First-principles data

According to r2SCAN, Sb diffusion via vacancies in niobium diboride in P6/mmm (Nb-site substitutional–vacancy pair, vacancy also on the Nb site) has a q_Bader(Sb) at the transition state of 0.77 e, a magnetic moment of Sb at the transition state of 0 μB, a defect relaxation volume in the saddle-point configuration of 9.2 Å3, a closest Sb-B contact in the saddle-point configuration of 2.29 Å and a closest Sb-Nb contact in the saddle-point configuration of 2.54 Å.
At the r2SCAN on r2SCAN+rVV10 geometries level, a Sb atom (in ClHSSb; bonded to Cl and S, and to O of the surface) of the adsorbed product of the step O-SbCl2* + H2S → O-SbCl(SH)* + HCl (earlier: SbCl3 binds at O-H and loses Cl as HCl) on α-cristobalite SiO2(101) with 4.9 single silanols per nm² (coverage 0.61 per nm²) (remark: the product may have lower forms) shows an initial-state Bader charge of Sb (no core hole) of 1.64 e.
According to r2SCAN, substitutional Sb on the N site (SbN) in tantalum mononitride in P-6m2 has a q_Bader(Sb) of -0.72 e, a Sb magnetic moment of 0 μB, a relaxation volume of 21.4 Å3, a d_min(Sb-Ta) of 2.44 Å and a d_min(Sb-N) of 2.97 Å.
According to r2SCAN, Sb on Si's site in NiSi2 in Fm-3m has a q_Bader(Sb) of 0.29 e, a Sb magnetic moment of 0 μB, a relaxation volume of 14.3 Å3, a d_min(Sb-Ni) of 2.46 Å and a d_min(Sb-Si) of 2.79 Å.
At the r2SCAN level, Sb diffusion via vacancies in titanium disilicide in Cmcm (replacing silicon, paired with a silicon vacancy, with a < c < b) shows a Q_Bader(Sb), lowest-energy state of -0.88 e, a magnetic moment of Sb in the lowest-energy state of 0 μB, a relaxation volume in the lowest-energy state of 6.4 Å3, a shortest Sb–Si interatomic distance in the most stable configuration of 2.56 Å and a shortest Sb–Ti interatomic distance in the most stable configuration of 2.63 Å.